First-principles data

compound & space group & system & functional & remark & result \\
\hline
monoclinic gallium oxide & - & H$_\text{i}$ center, defects of charge +1 at 1 × 10²⁰ cm⁻³, no scattering by free electrons or holes & r2SCAN + T-matrix and Boltzmann transport & this method missed its lab check on dopants that give free carriers; the defect's scattering is probably a little low & mean phonon-defect scattering rate at 1.5 THz (force-constant perturbation only) 0.33 ns⁻¹; mean phonon-defect scattering rate at 2 THz (force-constant perturbation only) 1.3 ns⁻¹; mean phonon-defect scattering rate at 3 THz (force-constant perturbation only) 6.7 ns⁻¹; mean phonon-defect scattering rate at 4 THz (force-constant perturbation only) 40 ns⁻¹; mean phonon-defect scattering rate at 6 THz (force-constant perturbation only) 45 ns⁻¹ \\
wurtzite beryllium oxide & P6$_3$mc & N$_\text{O}$ center, defects of charge -1 at 1 × 10²⁰ cm⁻³, no scattering by free electrons or holes & PBEsol (partly with r2SCAN force constants) + T-matrix and Boltzmann transport & the same calculation in r2SCAN missed its lab check on dopants that give free carriers; the defect's scattering is probably a little low; the change in the bonds probably reaches beyond the atoms calculated & mean phonon-defect scattering rate at 3 THz (force-constant perturbation only) 0.034 ns⁻¹; mean phonon-defect scattering rate at 4 THz (force-constant perturbation only) 0.14 ns⁻¹; mean phonon-defect scattering rate at 6 THz (force-constant perturbation only) 0.98 ns⁻¹; mean phonon-defect scattering rate at 8 THz (force-constant perturbation only) 3.9 ns⁻¹; mean phonon-defect scattering rate at 12 THz (force-constant perturbation only) 23 ns⁻¹; mean phonon-defect scattering rate at 16 THz (force-constant perturbation only) 22 ns⁻¹ \\
4H-SiC & P63mc & Mg on C's site, 4H polytype, quasi-cubic (k) C site, neutral, Mg relaxed off the site, like an interstitial beside a vacancy, 1e20 defects/cm³ & PBEsol (partly with r2SCAN force constants) + T-matrix and Boltzmann transport & the same calculation in r2SCAN missed its lab check; from a small supercell, whose images affect the defect strongly & mean phonon-defect scattering rate at 2 THz (force-constant perturbation only) 0.91 ns⁻¹; mean phonon-defect scattering rate at 3 THz (force-constant perturbation only) 6.1 ns⁻¹; mean phonon-defect scattering rate at 4 THz (force-constant perturbation only) 36 ns⁻¹; mean phonon-defect scattering rate at 6 THz (force-constant perturbation only) 190 ns⁻¹; mean phonon-defect scattering rate at 8 THz (force-constant perturbation only) 200 ns⁻¹; mean phonon-defect scattering rate at 12 THz (force-constant perturbation only) 220 ns⁻¹ \\
zinc-blende aluminum phosphide & F-43m & F$_\text{P}$ center, 1E20 defects/cm3 of charge +2, F relaxes away from the ideal site, phonon scattering by carriers not included & r2SCAN + T-matrix and Boltzmann transport & this method missed its lab check on dopants that give free carriers; the defect's scattering is probably a little low & mean phonon-defect scattering rate at 1 THz (force-constant perturbation only) 0.41 ns⁻¹; mean phonon-defect scattering rate at 1.5 THz (force-constant perturbation only) 2.5 ns⁻¹; mean phonon-defect scattering rate at 2 THz (force-constant perturbation only) 11 ns⁻¹; mean phonon-defect scattering rate at 3 THz (force-constant perturbation only) 140 ns⁻¹; mean phonon-defect scattering rate at 4 THz (force-constant perturbation only) 140 ns⁻¹; mean phonon-defect scattering rate at 6 THz (force-constant perturbation only) 120 ns⁻¹ \\
indium gallium zinc oxide (ZnInGaO$_4$) & R3m & vanadium-on-zinc substitution, ordered model, q = +3, n$_{def}$ = 1×10²⁰ cm⁻³, without phonon-carrier scattering & HSE06 (partly with r2SCAN force constants) + T-matrix and Boltzmann transport & the same calculation in r2SCAN missed its lab check on dopants that give free carriers; the defect's scattering is probably a little low; the real, disordered material conducts heat much less well & mean phonon-defect scattering rate at 0.5 THz (force-constant perturbation only) 0.12 ns⁻¹; mean phonon-defect scattering rate at 1 THz (force-constant perturbation only) 2.1 ns⁻¹; mean phonon-defect scattering rate at 1.5 THz (force-constant perturbation only) 16 ns⁻¹; mean phonon-defect scattering rate at 2 THz (force-constant perturbation only) 130 ns⁻¹; mean phonon-defect scattering rate at 3 THz (force-constant perturbation only) 86 ns⁻¹; mean phonon-defect scattering rate at 4 THz (force-constant perturbation only) 120 ns⁻¹ \\
carbon (C) & Fd-3m & Ti$_\text{C}$ center, electrically neutral, 1x10^20 defects/cc & HSE06 (partly with r2SCAN force constants) + T-matrix and Boltzmann transport & the same calculation in r2SCAN missed its lab check; from a small supercell, whose images affect the defect strongly & mean phonon-defect scattering rate at 4 THz (force-constant perturbation only) 0.32 ns⁻¹; mean phonon-defect scattering rate at 6 THz (force-constant perturbation only) 1.7 ns⁻¹; mean phonon-defect scattering rate at 8 THz (force-constant perturbation only) 5.8 ns⁻¹; mean phonon-defect scattering rate at 12 THz (force-constant perturbation only) 55 ns⁻¹; mean phonon-defect scattering rate at 16 THz (force-constant perturbation only) 200 ns⁻¹; mean phonon-defect scattering rate at 24 THz (force-constant perturbation only) 130 ns⁻¹ \\
zinc-blende GaP & F-43m & V on Ga's site, neutral, 2 unpaired electrons, 1e20 defects/cm³ & r2SCAN + T-matrix and Boltzmann transport & this method missed its lab check; leaves out scattering by the defect's spin or reorientation & mean phonon-defect scattering rate at 0.5 THz (force-constant perturbation only) 0.0073 ns⁻¹; mean phonon-defect scattering rate at 1 THz (force-constant perturbation only) 0.13 ns⁻¹; mean phonon-defect scattering rate at 1.5 THz (force-constant perturbation only) 0.81 ns⁻¹; mean phonon-defect scattering rate at 2 THz (force-constant perturbation only) 3.3 ns⁻¹; mean phonon-defect scattering rate at 3 THz (force-constant perturbation only) 19 ns⁻¹ \\
monoclinic zirconia & P2$_1$/c & C$_\text{Zr}$ center, q = 0, C displaced into an interstitial–vacancy-like geometry, n$_{def}$ = 1 × 10²⁰ cm⁻³ & HSE06 (partly with r2SCAN force constants) + T-matrix and Boltzmann transport & the same calculation in r2SCAN missed its lab check; the host's anharmonic force constants fit less well than usual & mean phonon-defect scattering rate at 1.5 THz (force-constant perturbation only) 9.4 ns⁻¹; mean phonon-defect scattering rate at 2 THz (force-constant perturbation only) 38 ns⁻¹; mean phonon-defect scattering rate at 3 THz (force-constant perturbation only) 190 ns⁻¹; mean phonon-defect scattering rate at 4 THz (force-constant perturbation only) 170 ns⁻¹; mean phonon-defect scattering rate at 6 THz (force-constant perturbation only) 190 ns⁻¹; mean phonon-defect scattering rate at 8 THz (force-constant perturbation only) 220 ns⁻¹ \\
wurtzite aluminum nitride & - & C$_\text{Al}$ center, defects of charge +1 at 1 × 10²⁰ cm⁻³, no scattering by free electrons or holes & PBEsol (partly with r2SCAN force constants) + T-matrix and Boltzmann transport & the same calculation in r2SCAN missed its lab check on dopants that give free carriers; the defect's scattering is probably a little low & mean phonon-defect scattering rate at 2 THz (force-constant perturbation only) 0.069 ns⁻¹; mean phonon-defect scattering rate at 3 THz (force-constant perturbation only) 0.53 ns⁻¹; mean phonon-defect scattering rate at 4 THz (force-constant perturbation only) 2.4 ns⁻¹; mean phonon-defect scattering rate at 6 THz (force-constant perturbation only) 20 ns⁻¹; mean phonon-defect scattering rate at 8 THz (force-constant perturbation only) 73 ns⁻¹; mean phonon-defect scattering rate at 12 THz (force-constant perturbation only) 73 ns⁻¹ \\
alpha-Al2O3 & R-3c & V on Al's site, charge -1, 3 unpaired electrons, no free-carrier scattering, 1e20 defects/cm³ & HSE06 (partly with r2SCAN force constants) + T-matrix and Boltzmann transport & the same calculation in r2SCAN missed its lab check on dopants that give free carriers; the defect's scattering is probably a little low; leaves out scattering by the defect's spin or reorientation & mean phonon-defect scattering rate at 2 THz (force-constant perturbation only) 0.17 ns⁻¹; mean phonon-defect scattering rate at 3 THz (force-constant perturbation only) 0.89 ns⁻¹; mean phonon-defect scattering rate at 4 THz (force-constant perturbation only) 3.0 ns⁻¹; mean phonon-defect scattering rate at 6 THz (force-constant perturbation only) 19 ns⁻¹; mean phonon-defect scattering rate at 8 THz (force-constant perturbation only) 43 ns⁻¹; mean phonon-defect scattering rate at 12 THz (force-constant perturbation only) 93 ns⁻¹ \\
zinc-blende InAs & F-43m & Zn on In's site, charge -1, no free-carrier scattering, 1e20 defects/cm³ & HSE06 (partly with r2SCAN force constants) + T-matrix and Boltzmann transport & the same calculation in r2SCAN missed its lab check on dopants that give free carriers; the defect's scattering is probably a little low; the change in the bonds probably reaches beyond the atoms calculated & mean phonon-defect scattering rate at 0.5 THz (force-constant perturbation only) 0.0070 ns⁻¹; mean phonon-defect scattering rate at 1 THz (force-constant perturbation only) 0.20 ns⁻¹; mean phonon-defect scattering rate at 1.5 THz (force-constant perturbation only) 2.0 ns⁻¹; mean phonon-defect scattering rate at 2 THz (force-constant perturbation only) 6.8 ns⁻¹ \\
beta-silicon nitride & - & C$_\text{Si}$ center, electrically neutral, 1x10^20 defects/cc & HSE06 (partly with r2SCAN force constants) + T-matrix and Boltzmann transport & the same calculation in r2SCAN missed its lab check; this method makes the pure crystal's conductivity far too high & mean phonon-defect scattering rate at 2 THz (force-constant perturbation only) 0.11 ns⁻¹; mean phonon-defect scattering rate at 3 THz (force-constant perturbation only) 1.0 ns⁻¹; mean phonon-defect scattering rate at 4 THz (force-constant perturbation only) 1.9 ns⁻¹; mean phonon-defect scattering rate at 6 THz (force-constant perturbation only) 9.3 ns⁻¹; mean phonon-defect scattering rate at 8 THz (force-constant perturbation only) 34 ns⁻¹; mean phonon-defect scattering rate at 12 THz (force-constant perturbation only) 65 ns⁻¹ \\
c-boron nitride & - & Mo$_\text{B}$ center, defect density 1e20 cm-3, +1 charge state, 2 unpaired spins, electron-phonon scattering not included & PBEsol (partly with r2SCAN force constants) + T-matrix and Boltzmann transport & the same calculation in r2SCAN missed its lab check on dopants that give free carriers; the defect's scattering is probably a little low; leaves out scattering by the defect's spin or reorientation; from a small supercell, whose images affect the defect strongly & mean phonon-defect scattering rate at 3 THz (force-constant perturbation only) 0.72 ns⁻¹; mean phonon-defect scattering rate at 4 THz (force-constant perturbation only) 2.7 ns⁻¹; mean phonon-defect scattering rate at 6 THz (force-constant perturbation only) 28 ns⁻¹; mean phonon-defect scattering rate at 8 THz (force-constant perturbation only) 330 ns⁻¹; mean phonon-defect scattering rate at 12 THz (force-constant perturbation only) 140 ns⁻¹; mean phonon-defect scattering rate at 16 THz (force-constant perturbation only) 120 ns⁻¹ \\
B1 magnesium oxide & - & Sn$_\text{Mg}$ center, electrically neutral, 1x10^20 defects/cc & PBEsol (partly with r2SCAN force constants) + T-matrix and Boltzmann transport & the same calculation in r2SCAN missed its lab check & mean phonon-defect scattering rate at 2 THz (force-constant perturbation only) 0.32 ns⁻¹; mean phonon-defect scattering rate at 3 THz (force-constant perturbation only) 1.9 ns⁻¹; mean phonon-defect scattering rate at 4 THz (force-constant perturbation only) 8.4 ns⁻¹; mean phonon-defect scattering rate at 6 THz (force-constant perturbation only) 130 ns⁻¹; mean phonon-defect scattering rate at 8 THz (force-constant perturbation only) 130 ns⁻¹; mean phonon-defect scattering rate at 12 THz (force-constant perturbation only) 170 ns⁻¹ \\
hexagonal gallium nitride & - & Au$_\text{Ga}$ center, defect density 1e20 cm-3, +1 charge state, 3 unpaired spins, electron-phonon scattering not included & PBEsol (partly with r2SCAN force constants) + T-matrix and Boltzmann transport & the same calculation in r2SCAN missed its lab check on dopants that give free carriers; the defect's scattering is probably a little low; leaves out scattering by the defect's spin or reorientation; from a small supercell, whose images affect the defect strongly & mean phonon-defect scattering rate at 1 THz (force-constant perturbation only) 0.061 ns⁻¹; mean phonon-defect scattering rate at 1.5 THz (force-constant perturbation only) 0.38 ns⁻¹; mean phonon-defect scattering rate at 2 THz (force-constant perturbation only) 1.7 ns⁻¹; mean phonon-defect scattering rate at 3 THz (force-constant perturbation only) 72 ns⁻¹; mean phonon-defect scattering rate at 4 THz (force-constant perturbation only) 60 ns⁻¹; mean phonon-defect scattering rate at 6 THz (force-constant perturbation only) 47 ns⁻¹ \\
zinc-blende gallium arsenide & F-43m & Ni$_\text{i}$ center, electrically neutral, 1x10^20 defects/cc & PBEsol (partly with r2SCAN force constants) + T-matrix and Boltzmann transport & the same calculation in r2SCAN missed its lab check; rough, as an atom is too loosely held to be harmonic & mean phonon-defect scattering rate at 0.5 THz (force-constant perturbation only) 0.015 ns⁻¹; mean phonon-defect scattering rate at 1 THz (force-constant perturbation only) 0.41 ns⁻¹; mean phonon-defect scattering rate at 1.5 THz (force-constant perturbation only) 17 ns⁻¹; mean phonon-defect scattering rate at 2 THz (force-constant perturbation only) 56 ns⁻¹; mean phonon-defect scattering rate at 3 THz (force-constant perturbation only) 52 ns⁻¹; mean phonon-defect scattering rate at 4 THz (force-constant perturbation only) 59 ns⁻¹ \\